TiTa2NbC4 in C2/m, monoclinic, +2% axial strain along [100] at fixed cross-section | PBEsol | density of states within about 0.2 eV of the Fermi level: 0.325 states/eV per atom | energy relative to the unstrained cell: 7.156 meV/atom | uniaxial stress, positive in tension: 10.98 GPa
SnZrWSe6 in P3m1, trigonal, at 6 GPa | rev-vdW-DF2 | density of states within about 0.2 eV of the Fermi level: 0.250 states/eV per atom